crystal; symmetry; method; result
BaYCuS3; Cmcm; Boltzmann equation in r²SCAN; "fractional contribution of intermode tunnelling to κ_ph at T = 300 K from the phonon Boltzmann equation in r2SCAN 5.89 %; κ_L anisotropy (max/min) at 300 K from the r²SCAN phonon BTE 2.04; 300 K lattice thermal conductivity (LTC) in the lowest-κ direction from r2SCAN Boltzmann transport calculations 1.71 W/(m K); average frequency-normalised phonon linewidth at 300 K (Boltzmann transport, r2SCAN) 2.25 %; mean κ_lat at T = 300 K obtained by solving the phonon Boltzmann equation with r2SCAN force constants 2.47 W/(m K)"
spinel MgRh2O4; -; HSE06; formation enthalpy -1.49 eV per atom